Simulation summary

Sr₃SiO₅ (P4/ncc), Sb_Si, 1 in 4 | AM05 | calculated widest gap near the Fermi level 2.127 eV | calculated gap between filled and empty levels 0.415 eV
Pd₃In (Pm3̄m), Re_Pd, 1 in 24 | HSE06 | density of states within about 0.4 eV of the Fermi level 0.429 states/eV per atom
MgPt₃ (Pm3̄m), (111) surface, 4.5 Å film | r2SCAN | surface energy 1.67 J/m²
Na₃AgAl₂B₂S₈ (C2) | PBEsol (remark: doubtful: the cell and its end members may not have kept one structure) | energy of mixing from Ag2AlBS4 and Na2AlBS4 in the I-4 structure 1.389 meV/atom